Ru in P6_3/mmc, hexagonal, Ti-F complex (substitutional Ti and off-center substitutional F on two Ru sites), 96-site supercell, pair separation 1.95 Å, lattice-site separation 2.71 Å, 4 common host neighbors, F coordinated by 4 Ru by RPBE on rescaled r2SCAN geometries (remark: the same calculation in r2SCAN missed its lab check on indium's pairs in Cu and Ag; may include binding to the vacancy beside F; the interaction reaches far, so further shells and periodic images may matter) → binding energy (positive for attraction) 0.709 eV
Mo in Im-3m, cubic, complex of an interstitial C atom and a substitutional P_Mo defect, supercell of 108 sites, d_pair = 1.76 Å, no host neighbors in common, CN(C–Mo) = 5 by RPBE on rescaled r2SCAN geometries (remark: not checked against measurements; the interaction reaches far, so further shells and periodic images may matter) → binding energy (positive for attraction) 0.801 eV